DFT results

Calculations on MoScTc₇Zr₃ in Cm with DFT-r2SCAN yield a cell volume per atom of 17.1 Å^3/atom.